First-principles data

LAK on r2SCAN geometries gives an O atom (bonded to 1 In, 1 Ga and 1 Zn at 1.83 to 2.05 Å) (the lower in coupling of 2 such) in low-density amorphous structure of InGaZnO₄ at 5.24 grams per cubic centimetre (non-defective cell, melt-quench realization 7) (remark: such values missed their lab check; a learned potential made the glass) a quadrupole coupling C_Q of ¹⁷O of -5.04 MHz.